Simulation summary

[r2SCAN meta-GGA] MgTi5N6 in C2/m: ε′(633 nm) = -4.6, imaginary relative permittivity (2nk) at 633 nm = 2.6
[r2SCAN with spin–orbit coupling] LiGaSiO4 in Pna21: valence-band spin splitting = 0.00 meV, energy separation of the spin-split conduction bands = 0.00 meV
[r2SCAN meta-GGA] Na2Be2F7 in C2/m: formation enthalpy = -2.97 eV/atom
[r2SCAN+rVV10] Fr2ScTe3 in Cmcm: plasma energy ħω_p = 2.69 eV, RMS Fermi velocity = 11.4 ×10⁵ m/s, ρ0λ product = 77.0 ×10⁻¹⁶ Ω m², ωp,min = 0.01 eV, ωp,max = 4.66 eV, ρ × λ (best axis) = 25.7 ×10⁻¹⁶ Ω m²
[r2SCAN meta-GGA] Pd2AuO4 in I41/a: spectral reflectance R(λ) at 450 nm = 36 %, spectral reflectance R(λ) at 550 nm = 36 %, spectral reflectance R(λ) at 633 nm = 35 %, spectral reflectance R(λ) at 650 nm = 35 %
[r2SCAN+rVV10] C12H10O4S2 in P-1: occupation n_2p per C atom = 2.6, normalized first moment of the occupied C 2p projected density of states about the VBM = -5.29 eV, occupation n_1s per H atom = 0.7, normalized first moment of the occupied H 1s projected density of states about the VBM = -5.81 eV, occupation n_2p per O atom = 4.4, normalized first moment of the occupied O 2p projected density of states about the VBM = -4.08 eV
[r2SCAN+rVV10] CeBr8 in C2/c: formation enthalpy = -0.93 eV/atom
[r2SCAN meta-GGA] NbFe4Ni in F-43m: spectral reflectance R(λ) at 450 nm = 54 %, spectral reflectance R(λ) at 550 nm = 60 %, spectral reflectance R(λ) at 633 nm = 62 %, spectral reflectance R(λ) at 650 nm = 62 %
[r2SCAN+rVV10] RbKFe2Se4 in C2: electron density-of-states effective mass = 4.4 m0, 300 K effective density of conduction-band states NC = 2.3e+20 per cm³, gap to the next-higher conduction band in the same spin channel = 0.03 eV, energy offset to the CBM of the other spin channel = 0.00 eV, hole effective mass mp* = 1.1 m0, hole DOS mass mdh = 1.5 m0
[r2SCAN+U shifted to the HSE06 gap] Ag3Ni2F7 in I4/mmm: static index of refraction (electronic only) = 1.68, ion-clamped dielectric constant = 2.84, refractive index at 589 nm = 1.71, birefringence Δn at long wavelengths = 0.003, Δn at 589 nm = 0.003, Abbe number Vd = 41
[r2SCAN meta-GGA] Ca3Zn4Si4 in Immm: mean Bader charge on calcium atoms = 1.35 e, mean Bader charge on zinc atoms = 0.02 e, mean Bader charge on silicon atoms = -1.03 e
[r2SCAN+rVV10] Ba2MnHfSe5 in Cmc21: C44 = 19.6 GPa, C55 = 31.3 GPa, C66 = 28.1 GPa
[r2SCAN+U+rVV10] Rb2Cu3PaCl12 in C2/m: average Bader volume of Rb = 28.1 Å³, average Bader volume of Cu = 13.0 Å³, average Bader volume of Pa = 17.6 Å³, average Bader volume of Cl = 30.6 Å³
[r2SCAN meta-GGA] CaNiCu in Cm: formation enthalpy = -0.06 eV/atom
[r2SCAN meta-GGA] NaNdP2S6 in P-1: average Bader volume of Na = 10.5 Å³, average Bader volume of Nd = 19.0 Å³, average Bader volume of P = 10.7 Å³, average Bader volume of S = 30.9 Å³
[r2SCAN meta-GGA] RbVO3 in Pbcm: splitting of the top two valence bands = 0.00 eV
[r2SCAN meta-GGA] Ni2IrInB in P4/mmm: calculated band gap including spin-orbit coupling = 0.00 eV
[r2SCAN meta-GGA] MgCN2 in Pnma: C44 = 38.3 GPa, C55 = 73.3 GPa, C66 = 45.3 GPa
[r2SCAN meta-GGA] RbPO3 in Cmcm: electron density-of-states effective mass = 0.53 m0, 300 K effective density of conduction-band states NC = 9.8e+18 per cm³, energy distance from the lowest conduction band to the next = 2.12 eV, hole effective mass mp* = 4.5 m0, hole DOS mass mdh = 4.9 m0, valence band effective density of states Nv at 300 K = 2.7e+20 per cm³
[r2SCAN meta-GGA] KH3P2O6 in P21/c: me* = 2.30 m0
[r2SCAN meta-GGA] Ba3Sn4Ge2 in C2/m: shear modulus μ = 24.2 GPa, Young's modulus (Y) = 60.5 GPa, Poisson ratio (ν) = 0.25, density = 5.72 g/cm3, bulk modulus B = 39.6 GPa, universal anisotropy index A^U = 1.6
[r2SCAN+rVV10 shifted to the HSE06 gap] KLi2AcSb2 in P-3m1: index of refraction at 589 nm for light polarized perpendicular to the c-axis = 4.81, refractive index nc at 589 nm = 3.49
[r2SCAN+U] perovskite CrPuO3: occupation n_2p per O atom = 4.9, normalized first moment of the occupied O 2p projected density of states about the VBM = -4.65 eV
[r2SCAN meta-GGA] CuScSe2 in P21/c: me* = 1.00 m0
[r2SCAN meta-GGA] FeNi2Au in Pmmm: interband contribution to ε2 at 3 eV = 11, interband contribution to ε2 at 5 eV = 5.6
[r2SCAN+rVV10 shifted to the HSE06 gap] C14H14MnN10 in P-1: calculated optical absorption onset relative to Eg = 0.01 eV, photon energy at which the direct absorption coefficient reaches 10 μm⁻¹ = 3.72 eV, direct-transition absorption coefficient α(589 nm) = 0.00 per μm, ideal PCE at 0.5 μm absorber thickness (direct transitions only) = 6.8 %
[r2SCAN meta-GGA] Y6CoGa2 in P-62m: occupation n_4d per Y atom = 2.0, DOS-weighted average of E − EF over occupied Y 4d states = -1.36 eV, occupation n_3d per Co atom = 7.9, DOS-weighted average of E − EF over occupied Co 3d states = -1.80 eV, occupation n_4s per Ga atom = 1.2, DOS-weighted average of E − EF over occupied Ga 4s states = -6.03 eV
[HSE06 hybrid DFT] Bi2MgNiO6 in P21/c: calculated bandgap = 0.61 eV
[r2SCAN+rVV10] Fr2AgScBr6 in Fm-3m: calculated direct-gap volume deformation potential aV = 1.07 eV, bulk modulus B = 29.5 GPa
[r2SCAN meta-GGA] SrLaNi2Sb2 in P-3m1: occupation n_5s per Sb atom = 1.6, DOS-weighted average of E − EF over occupied Sb 5s states = -9.46 eV, occupation n_5p per Sb atom = 4.1, DOS-weighted average of E − EF over occupied Sb 5p states = -2.71 eV
[r2SCAN meta-GGA] ZrCo2Zn in Fm-3m: d ln M/d ln V = 2.21, bulk modulus B = 128 GPa
[r2SCAN+rVV10] BaAu2InS4 in I222: formation enthalpy = -0.88 eV/atom